Calculated properties

[DFT-r2SCAN] Zn3TiO5 [Pca21, no. 29]: mass density = 5.62 g/cm^3, energy relative to competing phases = 53 meV per atom, cohesive energy E_c = 4.74 eV/atom
[DFT-r2SCAN] Co3Ni [Pm-3n, no. 223]: mass density = 9.02 g/cm^3, energy relative to competing phases = 108 meV per atom, cohesive energy E_c = 4.62 eV/atom, density of states at the Fermi energy = 1.02 per eV per atom
[r2SCAN+rVV10] Al2GeSb2 [P-421m, no. 113]: mass density = 4.41 g/cm^3, energy relative to competing phases = 34 meV per atom, cohesive energy E_c = 3.58 eV/atom
[r2SCAN+rVV10] SbSiTe4 [P-1], no spin: mass density = 5.41 g/cm^3, cohesive energy E_c = 3.03 eV/atom